First-principles data

With r2SCAN+rVV10, we obtain for an AgPr5Sn3(10-12) slab (No. 193) an electron work function of 3.4 eV.
Calculations on a Cl5Cs3Mn(100) slab (No. 140) (slab: large) with the study of adsorption in HSE06+D4 (starting from r2SCAN's structures) yield an energy of adsorption of N2 from the D4-corrected HSE06 hybrid functional of -0.09 eV.